Simulation summary

r2SCAN+rVV10 gives an S atom (bonded to 2 C) of intact adsorbed thiophene on bare Ge(100) in the p(2×2) buckled-dimer reconstruction (adsorbate coverage of 0.78 per nm²) a shortest bond length S-C of 1.81 Å, a longest bond length S-C of 1.82 Å and a height above the adsorbate-free surface's top heavy atom of 1.9 Å.